First-principles data

At the GGA-PBEsol level, randomly placed interstitial N atoms in IrAl [Pm-3m] (11.8 per 100 lattice sites, begun on the site that a DFT search chose) (remark: the interstitials may not be on their most stable site; many interstitials left their starting site; not fully relaxed) shows a calculated density of 12.7 g/cm^3 and a volume dilatation referred to a perfect lattice of as many sites (uncertain by no less than 0.5 percentage points) of 8.5 %.